## AgPd2Y2 (P4/mbm, no. 127)
DFT-r2SCAN results
remark: metallic, and in good metals electrons carry most of the heat
Pugh's ratio B/G: 3.15
v_l: 4.09 km/s
S-wave velocity V_S: 1.93 km/s
mean sound speed: 2.17 km/s
Debye temperature: 233 K
theoretical minimum κ_L: 0.57 W/m-K

## AlNbPdTi (P4mm, no. 99)
DFT-r2SCAN results
electric field gradient V_zz at Al: -0.79 ×10²¹ V/m²
η of the EFG at Al: 0.19
absolute value of eQV_zz/h at the aluminum nucleus: 2.82 MHz
highest ν_NQR(Al): 0.839 MHz

## MgNb2Pt9 (P4/mmm, no. 123)
DFT-r2SCAN results
interband imaginary permittivity ε″ at 0.5 eV: 23
interband imaginary permittivity ε″ at 0.75 eV: 34
interband imaginary permittivity ε″ at 1 eV: 45
interband imaginary permittivity ε″ at 1.25 eV: 38
interband imaginary permittivity ε″ at 1.5 eV: 34
interband imaginary permittivity ε″ at 2 eV: 35

## Br5MgNaTl2 (Cmc21, no. 36)
r2SCAN+rVV10 results
E_f: -1.34 eV per atom

## AsHLiY (P4/nmm, no. 129)
DFT-r2SCAN results
electron effective mass in the ab plane: 0.20 m₀
electron mass parallel to the c-axis: 17 m₀

## P2RbS7Sc (C2, no. 5)
r2SCAN+rVV10 results
atomic volume: 24.8 Å^3/atom

## AgBaIn2 (Cmcm, no. 63)
DFT-r2SCAN results
NN Ag–In separation: 2.83 Å
NN Ba–Ag separation: 3.50 Å

## CaRh2O6 (P-31m)
DFT-r2SCAN results
energy above hull (E_hull): 68 meV per atom
atomisation energy per atom: 4.65 eV per atom
ρ: 4.99 g cm⁻³

## P2Se3Sn6Te (C2/m, no. 12)
r2SCAN+rVV10 results
theoretical energy gap: 0.00 eV

## CuGeSbZr (P4/nmm, no. 129)
DFT-r2SCAN results
interband imaginary permittivity ε″ at 0.5 eV: 52
interband imaginary permittivity ε″ at 0.75 eV: 36
interband imaginary permittivity ε″ at 1 eV: 29
interband imaginary permittivity ε″ at 1.25 eV: 24
interband imaginary permittivity ε″ at 1.5 eV: 23
interband imaginary permittivity ε″ at 2 eV: 19

## NaZnAsSe3 (P21/m)
DFT-HSE06 results
theoretical smallest direct gap: 1.98 eV
theoretical SOC-corrected band gap: 1.70 eV

## Ca2NiPt3Si4 (P-4m2, no. 115)
DFT-r2SCAN results
NN Ni–Si separation: 2.40 Å
NN Pt–Si separation: 2.40 Å
NN Ca–Pt separation: 3.16 Å

## C7H8N2S (P21/c, no. 14)
r2SCAN+rVV10 results
atomic volume: 9.8 Å^3/atom

## Ac2Cs2O6Pu (C2/m, no. 12)
DFT-r2SCAN results
magnetization: 0.18 T

## CrF6U (C2/m, no. 12)
r2SCAN+U results
atomic volume: 18.5 Å^3/atom

## Ag2Cl6CuPd (P1, no. 1)
r2SCAN+rVV10 results
E_f: -0.68 eV per atom